PBE run on cubic Au1 In2 (Fm-3m), (111)-oriented surface, slab thickness = 11.6 Å finished: average nearest-neighbour interatomic distance = 2.891 Å, slab thickness between the outermost nuclei = 9.637 Å, shortest interatomic distance = 2.887 Å